Computed values

formula; space group; method; result
monoclinic GaAuZr; #12; SevenNet-0 (machine-learned potential); "Voigt–Reuss–Hill shear modulus 20.38 GPa; VRH-averaged elastic modulus E 58.06 GPa; Voigt-Reuss-Hill Poisson ratio ν_VRH 0.425; longitudinal sound velocity vl (polycrystalline) 3.822 km/s; transverse wave speed cT in a polycrystalline solid 1.383 km/s; θD^el 176.5 K"
Cu2TlGaSe4; I-42m; MACE-MPA-0+D3(BJ) (machine-learned potential); "Voigt–Reuss–Hill shear modulus 17.88 GPa; VRH-averaged elastic modulus E 48.70 GPa; elastic stiffness constant C11 73.90 GPa; elastic stiffness constant C12 50.87 GPa; elastic stiffness constant C13 51.56 GPa; elastic stiffness constant C33 73.50 GPa"
cubic GaTlMg6N; #216; PET-OMat-S (machine-learned potential); "Voigt–Reuss–Hill shear modulus 26.73 GPa; VRH-averaged elastic modulus E 67.94 GPa; largest normal-mode wavenumber at the simulation cell's Brillouin-zone center 438.9 1/cm; excess enthalpy over a mechanical mixture of Fm-3m Mg6Tl2N and Fm-3m Mg6Ga2N 6.932 meV atom⁻¹; Voigt-Reuss-Hill Poisson ratio ν_VRH 0.271; longitudinal sound velocity vl (polycrystalline) 4.483 km/s"
cubic Y3CdN; #221; PET-MAD-S 1.6 (machine-learned potential); "Voigt–Reuss–Hill shear modulus 59.46 GPa; VRH-averaged elastic modulus E 146.7 GPa; elastic stiffness constant C11 163.4 GPa; elastic stiffness constant C12 55.96 GPa; elastic stiffness constant C44 63.65 GPa; Voigt-Reuss-Hill Poisson ratio ν_VRH 0.234"